Computed values

crystal  symmetry  case  functional  volume strain ε_V [%]
Nb5Ni2  I4/mmm  at 16 gigapascals  DFT (r2SCAN)  -7.108